DFT results

| compound | symmetry | system | method | remark | result |
|---|---|---|---|---|---|
| GaP (gallium(III) phosphide) | F$\bar{4}$3m | substitutional As solute on the Ga site at a coherent (111) twin boundary, rotational twin, defect charge q = 0 | r2SCAN (VASP) | - | ΔV$_{rel}$ at a site remote from the fault plane 9.0 Å^3 |
| Si$_{0.5}$Ge$_{0.5}$(100)-(2×1), with one H on each dimer atom | - | etch step (*Si)2(*SiH)GeH + H(g) → (*Si)(*SiH)GeH2 + *Si• (H• breaking the Ge-Si back bond, from the Ge side), one Ge at the site coordinated before the step to H at 1.54 Å and Si at 2.40, 2.41 and 2.44 Å, 1.22 nm² simulation cell | r2SCAN+rVV10 | not checked against measurements; one random arrangement of the alloy | E(product) − E(separated reactants) -0.89 eV |
| Si(111) covered by 1 ML H (one per top Si atom) | - | etch step (*Si)3SiF + HF(g) + H2O(g) → (*Si)2SiF2 + *SiH + H2O(g) (HF breaking the Si-Si back bond, with H2O as the proton's relay), surface area of 1.15 nm² per cell | r2SCAN+rVV10 | other bonds change too | ZPE correction to the activation energy from the adsorbed state -0.13 eV; zero-point energy correction to the transition-state energy, relative to the separated reactants 0.03 eV; ΔZPE of reaction (separated reactants → separated products) 0.03 eV |
| the reaction CH2CHC(O)CHCHCCH* + O* → CHCHC(O)CHCHCCH* + OH* on Mo(110) | - | - | optB88-vdW//rev-vdW-DF2 | the same calculation in rev-vdW-DF2 missed its lab check | ΔE‡ from the separately adsorbed reactants 1.53 eV |